Simulation summary

the 4-formula-unit SrTiO3 perovskite supercell with 1 Zr substituted for Ti ((001) film coherently strained to SrRuO3, space group P1, pseudocubic axes a ≤ b, single domain, 0 K, constant strain) was studied in DFT-LDA (remark: the same calculation in r2SCAN+rVV10 missed its lab check; functionals give different space groups; for one orientation of the dopants; the cell is polar, so this may be a frozen ferroelectric's response; r2SCAN+rVV10 missed a lab check of how strain shifts anatase's soft mode; omits the quantum motion that keeps real SrTiO3 non-polar), where its polarization induced by 1 MV/cm (normal to the film, in the softer sense) equals 4.47 μC/cm² and its energy density stored at 1 MV/cm (normal to the film, in the softer sense) equals 2.35 J/cm³.

Within r2SCAN meta-GGA, a Zn atom (bonded to 4 O at 1.94 to 2.11 Å) in amorphous oxide with a metal composition of In:Ga:Zn = 1:1:4 (non-defective cell, melt-quench realization 4) (remark: such values missed their lab check; a learned potential made the glass) is found to have a quadrupole coupling C_Q of ⁶⁷Zn of 19.6 MHz and a field-gradient asymmetry η of 0.29.

the appearance of Cl⁺ from gaseous GaCl(NH2) under electron impact (co-products: Ga(NH2) + 2 e⁻) was studied in ωB97M-V//ωB97X-D3(BJ) (remark: not checked against measurements), where its thermochemical threshold energy at 0 K equals 15.37 eV.

A surface Ru atom (bonded to 9 Ru, and to N and Zr of the adsorbate; 0.2 Å above the adsorbate-free surface's top heavy atom) beside intact adsorbed Zr(NMe2)4 on clean Ru(0001) (θ = 0.99 nm⁻²) was studied in r²SCAN ΔSCF on r²SCAN+rVV10 geometries (remark: its lab check passed, but had no case like this), where its core-level Ru 3d5/2 binding energy (from the Fermi level, calibrated to one measured line) equals 279.77 eV, its core-level Ru 3d5/2 binding-energy shift (relative to the substrate's own line) equals -0.23 eV, its initial-state part of the Ru 3d5/2 shift (relative to the substrate's own line) equals -0.25 eV and its final-state (screening) part of the Ru 3d5/2 shift (relative to the substrate's own line) equals 0.02 eV.

the appearance of I⁺ from gaseous WI6 under electron impact (co-products: WI5 + 2 e⁻) was studied in PBE0-D3(BJ)//ωB97X-D3(BJ) (remark: not checked against measurements; includes a large, rough spin-orbit shift; the neutral has a lower form), where its thermochemical threshold energy at 0 K equals 11.19 eV.

the reaction Ni(CO)4* → Ni(CO)3* + CO* on Al/Ni-terminated NiAl(110) precovered with 6.4 CO per nm² (supercell area of 0.94 nm²) was studied in harmonic transition-state theory on r²SCAN+rVV10//rev-vdW-DF2 (remark: the same calculation in rev-vdW-DF2 missed its lab check on clean surfaces' barriers; may be too fast, as any rise to the separated fragments isn't counted), where its log10 of the forward rate constant in s⁻¹ (200 °C) equals 9.0, its log10 of the forward rate constant in s⁻¹ (300 °C) equals 9.2 and its log10 of the forward rate constant in s⁻¹ (400 °C) equals 9.4.

Within HSE06 hybrid DFT, a vacancy of O in bixbyite In2O3 (Ia-3) (charge +1, spin 1/2, about C1 symmetry, nucleus: O with 4 In at 2.15 to 2.28 Å, 2.15 Å from the atom with the most spin) (remark: probably depends on the cell's size) is found to have a principal ¹⁷O hyperfine value (smallest in size) of -66.5 MHz, a principal ¹⁷O hyperfine value (middle in size) of -67.4 MHz, a principal ¹⁷O hyperfine value (largest in size) of -83.7 MHz and a core-polarization part of the isotropic ¹⁷O hyperfine coupling of 2.68 MHz.

Within ωB97X-D3(BJ), gaseous MoO2EtCl⁻ (doublet, anion of: chloro(ethyl)dioxomolybdenum) is found to have a Hirshfeld charge on the Mo atom of 0.64 e, a Hirshfeld charge on each O atom of -0.49 e, a Hirshfeld charge on the ethyl ligand of -0.29 e, a Hirshfeld charge on the Cl atom of -0.38 e, a Hirshfeld spin population on the Mo atom of 0.81 and a Hirshfeld spin population on each O atom of 0.03.

tetragonal Ni3Ta (r2SCAN-optimized geometry) was studied in r²SCAN with spin–orbit coupling + Boltzmann transport with a constant mean free path (remark: the same calculation in r2SCAN missed its lab check), where its ordinary weak-field Hall coefficient at 295 K (negative if electron-like) (field along a) equals 1.30 ×10⁻¹⁰ m³/C, its ordinary weak-field Hall coefficient at 295 K (negative if electron-like) (field along c) equals 0.434 ×10⁻¹⁰ m³/C and its ordinary weak-field Hall coefficient at 295 K (negative if electron-like) (averaged over directions) equals 1.01 ×10⁻¹⁰ m³/C.

Within rev-vdW-DF2, the reaction Al(acac)(CH3)* → Al(CH3)* + acac* on Mo(321) (acac: acetylacetonate) (remark: this method missed its lab check) is found to have an activation barrier from the adsorbed reactant of 1.06 eV.

POF3* → PF3* + O* over Ir(111) with a PF3 precoverage of 2.9 per nm² (supercell area of 1.03 nm²) was studied in harmonic transition-state theory on RPBE//rev-vdW-DF2 (remark: the reactant is unbound in this method, so this means little), where its log10 of the forward rate constant in s⁻¹ (200 °C) equals 12.7, its log10 of the forward rate constant in s⁻¹ (300 °C) equals 12.7 and its log10 of the forward rate constant in s⁻¹ (400 °C) equals 12.8.

Within r²SCAN+rVV10, the reaction Sn(OCH3)* + CH3OH(g) → Sn(OCH3)2* + H* (on O) at a top Sn atom (originally bonded to 5 O) on bare rutile-phase SnO2(110) slab (1.29 nm² supercell) (remark: not checked against measurements; a state may be metastable; sensitive to the slab's thickness) is found to have a reaction energy of the ligand's uptake of -0.05 eV.

Within r²SCAN+rVV10//rev-vdW-DF2, the elementary step SiBr3Cl* → SiBr3* + Cl* on the Si-terminated (210) surface of TiSi (cell with b < c < a) (remark: the same calculation in rev-vdW-DF2 missed its lab check; the path may rise further; only an estimate, as no saddle converged) is found to have an activation barrier from the adsorbed reactant of 0.23 eV and an energy of the transition state relative to the gas-phase reactant of -0.52 eV.

Within DFT (PBEsol), the band of the O-H stretch of OH bonded to Hf (one mode per cell) at the reacting site after the step Hf-O-H* + ZrCl4 → Hf-O-ZrCl3* + HCl (earlier: HfCl4 binds at O-H and loses Cl as HCl, then H2O replaces the grafted group's Cl with OH, releasing HCl (three times)) on α-cristobalite SiO2(101) with 4.9 single silanols per nm² (1.6 nm² cell) (remark: such values missed their lab check in r2SCAN+rVV10; the product may have lower forms) is found to have a harmonic wavenumber of 3754 cm-1.

An In atom (neighbours O at 2.11, 2.12, 2.15 and 2.16 Å; nearest metal Zn at 3.28 Å; 2.1 Å from the defect) with the most spin in its sphere at an O vacancy holding one H (charge 0; as H on metal; the missing O was bonded to 3 In; nearest metals In at 2.0 Å, In at 2.1 Å, In at 2.1 Å, Ga at 3.5 Å and In at 3.8 Å) in amorphous oxide with a metal composition of In:Ga:Zn = 3:1:1 was studied in HSE06 on r²SCAN geometries (remark: not checked against measurements; a learned potential made the glass; it may ionize in a larger cell; this method's Ga and In couplings were 30 to 70% too small in two measured radicals; the isotropic part lacks core polarization; this form is never the stable one in HSE06), where its isotropic ¹¹⁵In hyperfine coupling equals 4929 MHz, its principal ¹¹⁵In hyperfine value (smallest in size) equals 4849 MHz, its principal ¹¹⁵In hyperfine value (middle in size) equals 4857 MHz and its principal ¹¹⁵In hyperfine value (largest in size) equals 5081 MHz.

Within RPBE//rev-vdW-DF2, Pt5P2 (C2/c) (remark: not checked against measurements) is found to have a harmonic enthalpy of formation at 298 K (from solid Pt and black phosphorus) of -0.392 eV/atom.

Within RPBE on rescaled r²SCAN geometries, a free-standing 1.04 nm thick (100) film of RhAl (Pm-3m) (7 atomic layers, both faces Al-terminated, 300 K, current along [011]) (remark: not checked against measurements; the relaxation wasn't fully converged; functionals differ widely on its moments) is found to have a ballistic conductance per width (Fermi level shifted by -0.2 eV) of 6.59 G₀/nm, a ballistic conductance per width (Fermi level shifted by -0.1 eV) of 8.10 G₀/nm, a ballistic conductance per width (Fermi level shifted by +0.1 eV) of 11.5 G₀/nm and a ballistic conductance per width (Fermi level shifted by +0.2 eV) of 12.8 G₀/nm.

A Sb substitutional on Ga in GaN (charge +2, atom: Ga with 4 N at 1.92 to 2.01 Å, 3.3 Å from the defect) was studied in HSE06 ΔSCF on r²SCAN geometries (remark: such values missed their lab check, which had only other elements), where its core-level Ga 2p binding-energy shift (relative to the perfect crystal) equals 0.93 eV.

TiO2 (anatase, 16 f.u.) with Ti partially replaced by 1 Be and 2 Ta (lowest-energy arrangement identified, zero stress, space group P1, ideal anatase setting with a ≤ b, monodomain, clamped (constant-strain) response at 0 K) was studied in DFT (PBEsol) (remark: the same calculation in r2SCAN+rVV10 missed its lab check; the cell is polar, so this may be a frozen ferroelectric's response), where its mean static permittivity equals 50.0, its static permittivity along a equals 56.6, its static permittivity along b equals 67.6 and its static permittivity along c equals 25.8.

a free-standing (110) film of 8 cation layers cut from cubic (fluorite, Fm-3m) CeO2 (with 4 HF taken up on each face per 42 Å² cell) was studied in r²SCAN+rVV10 (remark: not checked against measurements), where its spacing between cation layers 1 and 2 (counted from the surface, mean of both faces) equals 1.957 Å, its spacing between cation layers 2 and 3 (counted from the surface, mean of both faces) equals 1.895 Å, its spacing between cation layers 3 and 4 (counted from the surface, mean of both faces) equals 1.932 Å and its spacing between cation layers 4 and 5 (counted from the surface, mean of both faces) equals 1.909 Å.

Within PBEsol ΔSCF on r²SCAN+rVV10 geometries, a surface Ti atom (bonded to 6 O; 1.5 Å below the adsorbate-free surface's top heavy atom) beside reacted MoF6 (split into F5MoO (with O from the slab, on Ti) and F (on Ti)) on (001)-oriented anatase TiO2 after surface hydroxylation (4.7 × 10¹⁴ terminal OH groups/cm²) (θ = 0.78 nm⁻²) (remark: its lab check passed, but had no case like this; the real surface's full reconstruction is left out; other products may be lower; less sure for a transition metal in a compound) is found to have a core-level Ti 2p3/2 binding-energy shift (relative to the substrate's own line) of 0.08 eV.

Within HSE06 hybrid DFT, As on S's site in free-standing monolayer 1T-ZrS2 (remark: not checked against measurements) is found to have a formation energy when neutral (from solid As and α-S) of 3.06 eV.

gaseous BEt3⁺ (doublet, cation of: triethylborane) was studied in ωB97X-D3(BJ), where its shortest B-C distance (center to ligand) equals 1.528 Å, its longest B-C distance (center to ligand) equals 1.822 Å, its smallest C-B-C angle equals 108 degrees and its largest C-B-C angle equals 137 degrees.

wurtzite GaN with 8.33% Zn and 8.33% Si on the cation sublattice ((0001) epitaxial film, -2% biaxial strain, alloy modeled by one Ga40Zn4Si4N48 SQS) was studied in DFT-LDA (remark: not checked against measurements), where its lattice constant a equals 3.075 Å and its lattice constant c equals 5.176 Å.

Within transition-state theory on optB88-vdW//r²SCAN+rVV10, RuO4 adsorbed on a full inhibitor layer of ethanol (bound by EtOH → C2H5O* + ½ H2; 4.7 per nm²) on clean Cu(111) (1.48 nm² slab cell, gas phase at 10 Pa) (remark: not checked against measurements; the inhibitors move aside, over an unknown barrier; with estimated vibrations) is found to have a log10 of the equilibrium fractional coverage by the intact molecule, ignoring reactions (250 °C) of 0.0.

the aqueous cleavage of the Si-O bond of Si(OCH3)2(CH=CH2)-OCH3 by OH⁻ (3 additional explicit H₂O, etchant at 1 mol L⁻¹, associative reaction path) was studied in DLPNO-CCSD(T)/CBS//B3LYP-D4 plus ωB97M-V/SMD solvation (remark: this method missed its lab check), where its Gibbs energy of the reactant complex relative to the separated reactants (25 °C) equals 34.4 kJ/mol, its Gibbs energy of the first transition state relative to the separated reactants (Si-O forms, 25 °C) equals 75.2 kJ/mol, its Gibbs energy of the intermediate relative to the separated reactants (adduct, 25 °C) equals 21.0 kJ/mol, its Gibbs energy of the second transition state relative to the separated reactants (Si-O breaks and H transfer, 25 °C) equals 46.1 kJ/mol and its Gibbs energy of the product complex relative to the separated reactants (25 °C) equals -16.4 kJ/mol.

Within r2SCAN meta-GGA, an O atom (neighbours Ga at 1.91 Å (which has 5 O), Ga at 2.05 Å (4 O), In at 2.10 Å (5 O), In at 2.24 Å (6 O); 2.73 Å from the defect) at an O vacancy holding one H (charge 0; as H on metal; the missing O was bonded to 3 In and 1 Zn; nearest metals In at 1.9 Å, Ga at 1.9 Å, In at 2.5 Å, In at 3.0 Å and Zn at 3.0 Å) in amorphous In-Ga-Zn oxide (In:Ga:Zn = 4:1:1) (remark: not checked against measurements; a learned potential made the glass; the structure isn't a minimum in HSE06; it may ionize in a larger cell; this form is never the stable one in HSE06) is found to have an isotropic ¹⁷O hyperfine coupling of -30.6 MHz, a principal ¹⁷O hyperfine value (smallest in size) of -23.3 MHz, a principal ¹⁷O hyperfine value (middle in size) of -23.4 MHz and a principal ¹⁷O hyperfine value (largest in size) of -45.1 MHz.

Within ωB97X-D3(BJ), gaseous CoOBr2⁺ (quintet, rearranged, cation of: dibromooxocobalt) is found to have a lowest Hirshfeld spin population on one Br atom of 0.25 and a highest Hirshfeld spin population on one Br atom of 0.48.

Within PBE0-D3(BJ)//ωB97X-D3(BJ), the gas-phase dissociative electron attachment e⁻ + SiMe2(NHtBu) → SiMe(NHtBu) + CH3⁻ (remark: not checked against measurements) is found to have a thermochemical threshold energy at 0 K of 2.21 eV.

Within RPBE + harmonic transition-state theory on rescaled rev-vdW-DF2 geometries and vibrations, H out-diffusion at the Si-terminated C54-TiSi2(111) surface (axes a < b < c, 1.5 H atoms/nm², from its most stable site 2.15 to 4.3 Å deep to that up to 2.15 Å deep, no tunneling) (remark: not checked against measurements; the clean surface is partly reconstructed) is found to have a log10 of the rate constant in s⁻¹ (200 °C) of 9.6, a log10 of the rate constant in s⁻¹ (300 °C) of 10.3 and a log10 of the rate constant in s⁻¹ (400 °C) of 10.8.

Within scalar-relativistic LDA, an isolated neutral Sn–Tl atom pair (lowest-lying state found, measured from the free-atom dissociation limit) (remark: not checked against measurements; lacks spin-orbit coupling, which matters here) is found to have an interaction energy (1.2 Å apart) of 141.8 eV, an interaction energy (1.3 Å apart) of 90.97 eV, an interaction energy (1.4 Å apart) of 58.41 eV, an interaction energy (1.5 Å apart) of 37.42 eV, an interaction energy (1.6 Å apart) of 23.76 eV and an interaction energy (1.8 Å apart) of 8.893 eV.

wurtzite AlN with 33.3% Mg and 16.7% Ta on the cation sublattice (stress-free, single Al24Mg16Ta8N48 special quasirandom structure, collective polarization reversal through the hexagonal-BN-like intermediate) was studied in DFT (PBEsol) (remark: the same calculation in r2SCAN+rVV10 missed its lab check; real films switch at far lower fields), where its intrinsic coercive field from the path's steepest slope (forward) equals 4.6 MV/cm and its intrinsic coercive field from the path's steepest slope (backward) equals 5.3 MV/cm.